Computed values

| Formula | Space group | System | Functional | Remark | Result |
|---|---|---|---|---|---|
| monoclinic HfO2 | P21/c | As on O's site, on the O site with 4 Hf neighbours at a mean 2.20 Å, net spin 0 μB at charge +5 and 1 μB at charge +4, in a metastable form at charge +5 | HISS + one-dimensional multiphonon theory with HSE06 coupling | it has rearranged away from the named sites; one charge is never the lowest (negative U); an unsure charge correction; from an extrapolated curve; other routes probably dominate; such values missed their lab check badly, and real capture can be far faster | direct MPE electron capture cross section at room temperature (initial charge +5) 3.5e-17 cm² |
| GaN | - | molybdenum on the gallium site (MoGa), overall spin moment 0 μB when the defect charge is +3, 1 μB when it is +2 | HSE06 + one-dimensional multiphonon theory | other routes probably dominate; the repulsion is overstated; such values missed their lab check badly, and real capture can be far faster | σp (direct multiphonon, 300 K, q = +2) 3.5e-22 cm²; σp (direct multiphonon, 150 K, q = +2) 1.8e-23 cm²; σp (direct multiphonon, 450 K, q = +2) 1.4e-21 cm²; direct multiphonon rate coefficient for hole capture at room temperature into the defect with initial charge q = +2 3.5e-15 cm³/s; Ea of the hole-capture cross-section σp(T) around 300 K (initial charge state q = +2) 0.10 eV |